Crystal	Space group	System	Functional	Density of states within about 0.4 eV of the Fermi level [states/eV per atom]
Sn3InTe4	P4/mmm	neutral vacancy on the In sublattice, 32-atom host supercell	rev-vdW-DF2	0.273
La5GeSe4	I4/m	neutral Ge-on-Se antisite, 30-atom cell	r²SCAN	0.417